* rhombohedral Si4CSn3 (space group R3m): GGA-PBEsol enthalpy of formation 0.57 eV atom⁻¹